DFT results

revTPSS run on CdY2Se4 in P3m1 finished: electron effective mass = 0.81 m_e
DFT-PBEsol run on Ga4InP2As3 in R3m finished: electron effective mass = 0.04 m_e
DFT-PBE run on Ta2VNbO10 in Amm2, at 10 GPa (remark: doubtful) finished: electron effective mass = 1.65 m_e
mBJ run on jadeite (AlNaSi2O6), ε_biax = -0.75% in the (001) plane finished: electron effective mass = 0.49 m_e
DFT-PBE run on AlGa2PAs2 in Pm, ε_biax = -1% in the (001) plane finished: electron effective mass = 0.17 m_e
DFT-PBEsol run on Al2GaAs3 in Imm2, +3% biaxial (001) strain at constant perpendicular cell length finished: electron effective mass = 0.06 m_e
vdW-DF2 run on ordered Ga0.5Al0.5N in P3m1, ε_biax = +3% in the (0001) plane finished: electron effective mass = 0.23 m_e
vdW-DF run on AgLiTa2O6 in Cmmm, at 4 GPa finished: electron effective mass = 0.43 m_e
DFT-PBE run on ordered In0.5Al1.5O3 in Cm finished: electron effective mass = 0.34 m_e
optB86b-vdW run on In2S2Te in I41md finished: electron effective mass = 0.22 m_e
RPBE run on TiZrPb2O6 in Amm2 (remark: doubtful) finished: electron effective mass = 1.04 m_e
revTPSS run on As, 2D sheet, uniaxially strained in-plane by +1%, normal to a shortest lattice vector finished: electron effective mass = 0.39 m_e